DFT results

NiMnTe<sub>2</sub> (11-20) (R-3m), thickness t = 5.7 Å
functional: DFT (PBEsol)
magnetization M: 0.88 μ_B/atom

SnGeSiN<sub>4</sub> (Cc), In<sub>Sn</sub>, 1 of 4 replaced
functional: DFT (PBE)
remark: doubtful: it includes the strain energy of another functional's geometry
substitution energy: 1.32 eV

GaSe, V<sub>Se</sub><sup>0</sup> (site 2 of 3) in a sheet, supercell of 36 atoms, under gallium-rich conditions
functional: PET-OMat-S (machine-learned potential)
energy of formation: 1.42 eV

Sn2PtSSe5 (Cm), sheet, 2 layers
functional: DFT (PBE)
remark: doubtful
hole conductivity effective mass (directional harmonic mean): 1.562 m_e

MnBi2Se4 (P-1), Pb substituting for Bi (7-fold site), 1 in 8
functional: DFT (PBEsol)
remark: not the ground state
substitution energy: -0.31 eV

HfO<sub>2</sub> (101) (P4<sub>2</sub>/nmc), thickness t = 11.9 Å
functional: r2SCAN meta-GGA
ionization energy: 7.09 eV

TaZrC<sub>2</sub> (11-20) (R-3m), thickness t = 8.0 Å
functional: PET-OMat-S (machine-learned potential)
surface energy γ: 3.03 J/m2

AlGa<sub>3</sub>In<sub>4</sub>N<sub>8</sub> (Cm), V<sub>In</sub><sup>0</sup> (site 1 of 4), periodic cell with 32 atoms
functional: r2SCAN meta-GGA
theoretical E<sub>LUMO</sub> − E<sub>HOMO</sub>: 0.043 eV

Ag<sub>3</sub>Na<sub>5</sub>Se<sub>4</sub> (P-43m)
functional: DFT-LDA
electron effective mass: 0.07 m_e

FeKCl<sub>3</sub> (Pnma)
functional: DFT (PBEsol)
largest single-site spin moment (m<sub>max</sub>): 3.409 Bohr magnetons
observed: ordered moment = 4.1 μB (for Fe, 4.2 K, neutron diffraction)

NbTaLiKO<sub>6</sub> (C2)
functional: SevenNet-l3i5 (machine-learned potential)
remark: doubtful: the cell and its end members may not have kept one structure
E<sub>mix</sub> (ref. KLiTa<sub>2</sub>O<sub>6</sub> and KLiNb<sub>2</sub>O<sub>6</sub>, both C2): 1.936 meV per atom

InAlN2 (P3m1), (11-20) surface, 6.6 Å film
functional: DFT (PBEsol)
conduction band minimum below the vacuum level: 4.33 eV